Computed values

monoclinic HfO2 (P21/c), interstitial Cu, charge +1 / DFT-HSE06 / nearest-neighbor Cu–O distance: 1.92 Å / 2nd shortest Cu-O interatomic distance around Cu: 1.97 Å / Cu–O distance (3rd nearest O atom): 2.00 Å / interatomic distance r(Cu–O) to the 4th closest O atom: 2.41 Å / interatomic distance r(Cu–O) to the 5th closest O atom: 2.47 Å / interatomic distance r(Cu–O) to the 6th closest O atom: 2.51 Å